Q: What does r2SCAN+rVV10 give for TiHf₃Se₅Te₃ in P3m1, trigonal (under 2 GPa)?
A: The lowest optical phonon at the zone centre (negative if imaginary) is 18.81 cm⁻¹.

Q: What does PET-OMat-S (machine-learned potential) give for ScIrGa5 in P4/mmm?
A: The shear modulus (Hill average) is 40.48 GPa, the Young's modulus (Hill average) is 106.1 GPa, the elastic constant C11 is 155.2 GPa, the elastic constant C12 is 48.16 GPa, the elastic constant C13 is 70.00 GPa and the elastic constant C33 is 152.4 GPa.

Q: What does hybrid DFT (HSE06) give for Mg4NiCu in I422?
A: The theoretical band gap is 0.00 eV.

Q: What does DFT (r2SCAN) give for Sr6Te2S3Se in C2?
A: The lowest optical phonon at the zone centre (negative if imaginary) is 70.84 cm⁻¹, the mean electronic relative permittivity is 4.745 and the long-wavelength refractive index (mean over directions) is 2.178.

Task: estimate the DFT-PBEsol result for Sc2In2YN5 in C2/m.
Answer: formation energy -1.09 eV per atom

Task: estimate the DFT (r2SCAN) result for Ag₂Ni₃Mg in P3̄m1, trigonal (in the unit cell of MgPd₃Ag₂).
Answer: density of states within about 0.2 eV of the Fermi level 0.836 states/eV per atom

Task: estimate the DFT (r2SCAN) result for SrPb2Te3 in P-3m1 (remark: without LO-TO splitting).
Answer: highest zone-center phonon frequency 137 cm⁻¹

Task: estimate the DFT-PBEsol result for Sc₂CsRbS₄ in P6̄m2, hexagonal.
Answer: volume 24.1 Å³ per atom